Simulation summary

## tetragonal AlGaCoPd in P4mm
LAK results
electronic density of states near the Fermi level (within about 0.2 eV): 0.297 states/eV per atom
Fermi velocity averaged over the Fermi surface: 7.098 10⁵ m/s
spin polarization near E_F: 2.02 %
highest spin moment of any atom: 1.138 μB

## rhombohedral Ga2InLuO6 in R3, (0001) biaxial strain, ε = -1.6%
PBEsol+D3 results
remark: doubtful
hole effective mass (harmonic mean over directions): 2.190 m_e

## tetragonal Ru2PbCaO6 in I-42m
GGA-PBEsol results
V/N: 11.7 A^3/atom

## Ta2In3 in P4/m
GGA-PBE results
electronic density of states near the Fermi level (within about 0.2 eV): 0.562 states/eV per atom

## cubic tungsten(VI) sulfide in Pm-3m
PW91 results
calculated band gap: 0.00 eV

## hexagonal In3ClBr2 in P-6m2
GGA-PBE results
remark: without LO-TO splitting
highest optical phonon frequency at Γ: 131 cm⁻¹

## orthorhombic BiPbMnBa in Imm2, +3.6% [001] uniaxial strain
GGA-PBEsol results
magnetization M: 0.01 Bohr magnetons per atom

## spinel zinc indate
LDA results
V/N: 12.5 A^3/atom

## trigonal Ag3RbO2 in P-3m1
LAK results
remark: doubtful: it includes the strain energy of another functional's geometry
enthalpy of formation: -0.54 eV atom⁻¹

## tetragonal Co3Al3Nb2 in P-4m2
MACE-MPA-0 (machine-learned potential) results
C44: 75.31 GPa
isotropic Poisson ratio (VRH): 0.364

## rhombohedral Mo3TaN4 in R-3m
GGA-PBE results
electronic density of states near the Fermi level (within about 0.2 eV): 0.665 states/eV per atom

## MgZnSe2 in P3m1
vdW-DF2 results
VRH shear modulus G: 20.19 GPa
Young's modulus (Voigt–Reuss–Hill average): 52.18 GPa
C11: 68.78 GPa
C12: 30.34 GPa
C13: 23.87 GPa

## ScGa2AlN4 in P-42m
MACE-MPA-0+D3(BJ) (machine-learned potential) results
B_0: 169 GPa

## tetragonal ordered Zn0.5Hg0.5I2 in P-4m2, -2.4% [100] uniaxial strain
r2SCAN+rVV10 results
V/N: 37.5 A^3/atom

## ScGaN2 in P3m1, at 5 GPa
GGA-PBE results
hole effective mass (harmonic mean over directions): 2.250 m_e

## SnZnSe2 in P4mm, at 2 GPa
HSEsol results
calculated band gap: 0.00 eV

## orthorhombic Zr2LaNaO6 in Pmm2, at 3 GPa
SevenNet-0 (machine-learned potential) results
V/N: 14.3 A^3/atom

## tetragonal Al4NiAg2Co in I4mm
optB88-vdW results
remark: doubtful: it includes the strain energy of another functional's geometry
enthalpy of formation: -0.21 eV atom⁻¹

## γ-P3N5 in Imm2, -3.6% uniaxial strain along [001], other dimensions held
GGA-PBEsol results
elastic strain energy: 7.753 meV/atom
uniaxial stress σ (positive in tension): -7.374 GPa

## cubic zirconium(III) nitride in F-43m
GGA-PBE results
density of states at the Fermi energy: 0.338 states/eV per atom
Fermi velocity averaged over the Fermi surface: 6.821 10⁵ m/s

## Cu3Se2 in Cmm2, -3.6% biaxial strain in the (001) plane, other dimensions held
SCAN results
calculated band gap: 0.00 eV

## orthorhombic WHfO5 in Pmm2
LDA results
remark: doubtful: it includes the strain energy of another functional's geometry
enthalpy of formation: -2.88 eV atom⁻¹

## trigonal InTe2 in P-3m1, (001) biaxial strain, ε = +1%
PET-MAD-S 1.6 (machine-learned potential) results
V/N: 31.1 A^3/atom

## tetragonal YLiO2
GGA-PBEsol results
C11: 236.5 GPa
C12: 126.0 GPa
C13: 79.23 GPa
C33: 87.04 GPa

## orthorhombic barium metatitanate in Amm2, biaxially strained by +1.5% in the (010) plane, cell otherwise fixed
GGA-PBEsol results
calculated band gap: 2.15 eV
observed: unstrained BaTiO3 (P4mm): band gap 3.1 eV (single crystal)

## Bi3Sb5 in R3m
PBE+D3(BJ) results
V/N: 32.3 A^3/atom

## orthorhombic Ti3TaSi4 in Pmmm, (100) biaxial strain, ε = +1%
PET-OMat-S (machine-learned potential) results
elastic strain energy: 1.658 meV/atom
mean biaxial stress (tension positive): 1.754 GPa

## Mn2PtNi9 in P4/mmm
MACE-MPA-0 (machine-learned potential) results
remark: without LO-TO splitting
highest optical phonon frequency at Γ: 254 cm⁻¹

## rhombohedral LaBa2SbO6 in R-3, under +1.5% shear between [1-100] and [11-20]
PET-OMAD-S (machine-learned potential) results
elastic strain energy: 0.496 meV/atom
shear stress: 0.648 GPa

## tetragonal bismuth oxytelluride in I4/mmm
PBE+D3(BJ) results
remark: doubtful: it includes the strain energy of another functional's geometry
enthalpy of formation: -0.96 eV atom⁻¹

## trigonal NbW2CN2 in P3m1
PET-OMAD-S (machine-learned potential) results
VRH shear modulus G: 176.8 GPa
Young's modulus (Voigt–Reuss–Hill average): 451.5 GPa
C11: 561.8 GPa
C12: 205.5 GPa
C13: 211.3 GPa
C33: 664.5 GPa

## orthorhombic AgLiGeO3 in Pmm2, -0.5% [001] uniaxial strain
HSE06@PBE results
calculated smallest direct gap: 2.548 eV